Simulation summary

r2SCANh run on CsK4CuBi2 (space group R-3m) (remark: doubtful: it includes the strain energy of another functional's geometry) finished: ΔE_mix vs. R-3m Cs5CuBi2 and R-3m K5CuBi2 = -7.609 meV per atom